First-principles data

crystal	space group	theory	⟨d_NN⟩ (Se site, 6-fold coordination) [angstrom]
ordered Sn0.25Ge0.75Se	Cm	PBEsol	2.843